Computed values

- methylated amorphous SiO<sub>2</sub> with 2.8 × 10¹⁴ Si-CH<sub>3</sub>/cm² and 1.4 × 10¹⁴ OH/cm² (SiOCH model), reaction O-[C5H15N2Si]* + Ru(EtCp)2 → O-Ru(EtCp)* + [C5H15N2Si]EtCp (Ru(EtCp)2 = bis(ethylcyclopentadienyl)ruthenium) at a full inhibitor layer of tris(dimethylamino)(methyl)silane (bound by SiMe(NMe2)3 + H* → SiC5H15N2* + C2H7N; 0.7 per nm²), 1.45 nm² cell, gas at 10 Pa: transition-state theory on optB88-vdW//r2SCAN+rVV10 (remark: not checked against measurements; from a constrained structure, not a true saddle; one patch of a glass that a learned potential made; the slab may have a lower form; with estimated vibrations) base-10 logarithm of the unimolecular rate constant from the adsorbed state in s⁻¹ at 250 °C -26.3